Computed values

crystal, system, method, remark, ⁷¹Ga quadrupole coupling C_Q (eQV_zz/h) [MHz]
amorphous InGaZnO4 of low density (5.53 g/cm³), "Ga atom (bonded to 4 O; 3.21 Å from the defect) at an O vacancy (charge +2; the missing O was bonded to 2 In and 1 Ga; nearest metals In at 2.1 Å, In at 2.5 Å, Ga at 2.6 Å, Ga at 3.2 Å and Zn at 3.6 Å)", LAK on r2SCAN geometries, such values missed their lab check; a learned potential made the glass; includes a lasting rearrangement of the glass, 21.1
amorphous Ga2O3, "Ga atom (bonded to 4 O at 1.86 to 1.91 Å), defect-free, quenched sample 4", HSE06 on r2SCAN geometries, "such values missed their lab check; a learned potential made the glass; the sign means little, as η is near 1", 19.1